First-principles data

At the EAM (force field) level, CoPt5Ni6 (Immm) shows a volume of 12 Å3/atom.
At the MACE-MPA-0 (machine-learned potential) level, Mn4CuAl5 (P4/mmm) shows a volume of 13 Å3/atom.